Simulation summary

Ni5Sn2 (space group P4/mmm), on the lattice of Pt5Sn2 | DFT-PBEsol | bulk modulus B$_0$ 29 GPa
K2Li2HfSe4 (space group C2/m) | PET-OMAD-S+D3(BJ) (machine-learned potential) | bulk modulus B$_0$ 40 GPa